## Sc<sub>2</sub>NiCu (Amm2, No. 38), (110)-oriented surface, nonmagnetic calculation
r2SCAN results
vacuum work function: 3.3 eV

## Y2V3Ni (C2)
r2SCAN results
maximum atomic magnetic moment μ<sub>max</sub>: 2.00 Bohr magnetons
spontaneous magnetization: 0.00 T
absolute value of the spin polarization at E<sub>F</sub>: 0.00 %
E(lowest non-FM order) − E(FM): -162 meV per magnetic atom

## KMn<sub>4</sub>Fe<sub>2</sub>O<sub>11</sub>(OH) (C2/m, No. 12)
r2SCAN+U results
maximum atomic magnetic moment μ<sub>max</sub>: 3.92 Bohr magnetons
spontaneous magnetization: 0.11 T
E(lowest non-FM order) − E(FM): -39 meV per magnetic atom

## Cr<sub>3</sub>GeC (Cmcm, No. 63), double counting: fixed, bands: r2scan, kelvin: 600
r2SCAN+DMFT at 600 K with a fixed double counting, paramagnetic results
energy gap from paramagnetic DMFT: 0.0 eV
maximum single-axis long-lived local moment of the paramagnetic phase from DMFT: 1.00 Bohr magnetons
largest DMFT instantaneous on-site magnetic moment (z component): 2.22 Bohr magnetons

## Pt2Au2IrO5 (C2/m)
r2SCAN results
maximum atomic magnetic moment μ<sub>max</sub>: 0.39 Bohr magnetons
spontaneous magnetization: 0.01 T
absolute value of the spin polarization at E<sub>F</sub>: 5 %
E(lowest non-FM order) − E(FM): -19 meV per magnetic atom

## Sr<sub>3</sub>Ti<sub>2</sub>VN<sub>6</sub> (P2<sub>1</sub>/m, No. 11)
PBEsol results
incompressibility: 133 GPa

## iodine(III) fluoride (IF<sub>3</sub>) (Pnma, No. 62)
r2SCAN+rVV10 results
E<sub>f</sub>: -1.5 eV atom⁻¹

## Cu<sub>4</sub>ZnS<sub>3</sub> (C2, No. 5)
AFQMC on cohesion (against r2SCAN) results
auxiliary-field quantum Monte Carlo correction to the cohesive energy: -0.12 eV atom⁻¹

## CoSnWO<sub>6</sub> (Pbcn, No. 60)
r2SCAN+U+rVV10 results
E<sub>f</sub>: -2.0 eV atom⁻¹

## CuGe2O5 (P2/m)
r2SCAN results
cell volume per atom: 10 Å³/atom

## In7Si (R3m)
r2SCAN results
net spin moment: 0.0 μB/atom

## GeSbAsSe5 (P212121)
r2SCAN+rVV10 results
cell volume per atom: 27 Å³/atom

## Ta<sub>3</sub>MoNi<sub>8</sub>Ga<sub>4</sub> (Pm-3m, No. 221)
r2SCAN results
E<sub>f</sub>: -0.3 eV atom⁻¹

## LuCoIn2 (Cmcm)
r2SCAN results
net spin moment: 0.0 μB/atom

## Mg<sub>2</sub>TeSe (P-4m2, No. 115)
r2SCAN+rVV10 results
mass per unit volume: 3.59 g/cm³
energy above the convex hull of competing phases: 32 meV atom⁻¹
cohesive energy: 3.43 eV atom⁻¹

## Mn<sub>2</sub>AlC (P6<sub>3</sub>/mmc, No. 194), double counting: fixed, bands: pbesol, kelvin: 600
PBEsol+DMFT at 600 K with a fixed double counting, paramagnetic results
energy gap from paramagnetic DMFT: 0.0 eV
m*/m<sub>DFT</sub> from DMFT: 3.05
electronic specific heat coefficient γ per formula unit from dynamical mean-field theory: 82.9 mJ/(mol K²)
maximum single-axis long-lived local moment of the paramagnetic phase from DMFT: 1.26 Bohr magnetons
largest DMFT instantaneous on-site magnetic moment (z component): 2.24 Bohr magnetons

## Ti<sub>2</sub>VFe<sub>3</sub> (P6<sub>3</sub>/mmc, No. 194)
PBEsol results
elastic shear modulus: 73 GPa
elastic modulus (E): 195 GPa

## LaFe<sub>2</sub>GeC (Cmcm, No. 63)
r2SCAN results
maximum atomic magnetic moment μ<sub>max</sub>: 2.32 Bohr magnetons
spontaneous magnetization: 0.00 T
absolute value of the spin polarization at E<sub>F</sub>: 0.00 %
E(lowest non-FM order) − E(FM): -187 meV per magnetic atom

## MgCo<sub>2</sub>O<sub>3</sub> (I4/mmm, No. 139)
r2SCAN+U results
cell volume per atom: 10 Å³/atom

## NbWO<sub>4</sub> (I4<sub>1</sub>md, No. 109), (211)-oriented surface
r2SCAN results
surface energy per unit area: 1.6 J m⁻²

## Ni2MnO2(BO3) (Pbam)
r2SCAN+U results
calculated bandgap energy: 1.2 eV

## beta-lead monoxide, light: 405, lifetime: 1, gap: HSE06, bands: semilocal, shift: -0.25
AMSET (on r2SCAN's bands) results
remark: with an input set by hand
μ<sub>n</sub> in the cell: 71.8 cm2/V·s
hole mobility μ<sub>p</sub> in the solar cell: 2.4 cm2/V·s

## Be<sub>4</sub>Ga<sub>2</sub>Ge<sub>3</sub>SiN<sub>10</sub> (C2, No. 5)
r2SCANh results
calculated smallest direct band-gap energy E<sub>g</sub>,dir: 4.56 eV

## V4PoTe3 (Pmm2)
r2SCAN+rVV10 results
mass per unit volume: 7.09 g/cm³
energy above the convex hull of competing phases: 3 meV atom⁻¹
cohesive energy: 4.24 eV atom⁻¹

## LaYH<sub>4</sub> (I4<sub>1</sub>/amd, No. 141)
r2SCAN results
calculated bandgap energy: 0.0 eV

## TiMn<sub>2</sub>Rh (P4/mmm, No. 123)
r2SCAN results
mass per unit volume: 7.48 g/cm³
energy above the convex hull of competing phases: 55 meV atom⁻¹
cohesive energy: 4.55 eV atom⁻¹
electronic density of states at the Fermi level N(E<sub>F</sub>): 0.54 per eV per atom

## Ba<sub>2</sub>CuTe<sub>3</sub> (Pnma, No. 62)
r2SCAN results
mass per unit volume: 5.66 g/cm³
energy above the convex hull of competing phases: 77 meV atom⁻¹
cohesive energy: 3.83 eV atom⁻¹
electronic density of states at the Fermi level N(E<sub>F</sub>): 0.70 per eV per atom

## CoSiO<sub>4</sub> (I-4, No. 82)
HSE06 results
calculated smallest direct band-gap energy E<sub>g</sub>,dir: 2.51 eV

## Ba<sub>2</sub>(VO)<sub>3</sub>(PF<sub>6</sub>)F<sub>12</sub> (R32, No. 155), nonmagnetic calculation
HSE06 results
cell volume per atom: 42 Å³/atom

## Sc<sub>4</sub>Mn<sub>2</sub>CH (Fd-3m, No. 227), double counting: fixed, bands: pbesol, kelvin: 600
PBEsol+DMFT at 600 K with a fixed double counting results
magnetic-ion character at the poorer band edge in DMFT, set to 0 if gapless or if a wide band determines the gap: 0.00 %

## CrGa<sub>2</sub> (P4/mmm, No. 123)
r2SCAN results
E<sub>f</sub>: -0.1 eV atom⁻¹

## RhNbF<sub>8</sub> (P2<sub>1</sub>/c, No. 14)
r2SCAN+rVV10 results
net spin moment: 0.0 μB/atom